Calculations on Te-site P (PTe) (site 1 of 2) in Zr₃SSe₃Te₂ (No. 156) (1 in 8) with MS-PBEl (remark: doubtful: it includes the strain energy of another functional's geometry) yield a substitution energy E_sub of 1.02 eV.
With r²SCAN, we obtain for Si-site Ni (NiSi) in CrMnIrSi (No. 216) (1 in 8) a substitution energy E_sub of 0.35 eV.
Calculations on C-site B (B_C) (next to 3 Hf and 3 V) in Hf₂VC₃ (No. 164) (1 in 12) with HSE (remark: doubtful: it includes the strain energy of another functional's geometry) yield a substitution energy E_sub of 0.41 eV.
Calculations on Hf-site Sc (ScHf) in HfNiAl₅ (No. 123) (1 in 4) with r²SCAN yield a substitution energy E_sub of -0.44 eV.
With SevenNet-l3i5 (machine-learned potential), we obtain for Bi-site As (AsBi) in YBiO₃ (No. 15) (1 in 8) a substitution energy E_sub of -0.08 eV.
With GGA-PBEsol, we obtain for Ge-site In (InGe) in thortveitite-type scandium digermanate (1 in 6) a substitution energy E_sub of 3.76 eV.
Calculations on Pt-site Pd (PdPt) (site 1 of 2) in D024 TiPt₃ (1 in 24) with GGA-PBEsol yield a substitution energy E_sub of 0.14 eV.
Calculations on Co substituting for Pd in Pd2Sn4Sb (R-3m) (1 in 8) with DFT-LDA (remark: doubtful: it includes the strain energy of another functional's geometry) yield a substitution energy E_sub of 0.92 eV.
Calculations on Ag-site Pb (PbAg) in Ag₂MnSnS₄ (No. 121) (1 in 8) with r²SCAN yield a substitution energy E_sub of 0.62 eV.
Calculations on Cd-site Zn (ZnCd) in Cs₃CdBr₅ (No. 140) (1 in 4) with WC yield a substitution energy E_sub of -0.37 eV.
Calculations on Te-site I (ITe) in HfTaSe₃Te (No. 156) (1 in 4) with r2SCAN+D3(BJ) yield a substitution energy E_sub of -0.63 eV.
Calculations on Ti-site Ag (AgTi) in HfGa2-type TiAl₂ (1 in 8) with GGA-PBEsol yield a substitution energy E_sub of 1.55 eV.